DFT results

compound	system	method	remark	result
dissociation of adsorbed CCCH2CH2CH(O)CO into adsorbed CCCH2CH2CH(C)O and O on Ir(100)	-	RPBE//rev-vdW-DF2	-	transition-state energy relative to the adsorbed reactant 1.45 eV
CH3OH(ads) → CH3(ads) + OH(ads) on Rh(111) at an acac precoverage of 1.3 nm⁻²	1.57 nm² cell, acac: acetylacetonate	r2SCAN+rVV10//rev-vdW-DF2	the same calculation in rev-vdW-DF2 missed its lab check on clean surfaces' barriers; the slab's lower magnetic state isn't used	transition-state energy relative to the adsorbed reactant 2.04 eV; reverse E_a relative to isolated adsorbed products 2.29 eV; transition-state energy referenced to the vapor-phase reactant 1.03 eV
breakdown of surface-bound CH3 to adsorbed CH2 and one H adatom on ruthenium (10-15) precovered with 7.4 × 10¹⁴ CH3/cm²	1.35 nm² cell	r2SCAN+rVV10//rev-vdW-DF2	the same calculation in rev-vdW-DF2 missed its lab check on clean surfaces' barriers	transition-state energy relative to the adsorbed reactant 0.43 eV; reverse E_a relative to isolated adsorbed products 0.70 eV; coverage-induced shift of the transition-state energy from its clean-surface value, both relative to the gas phase 0.84 eV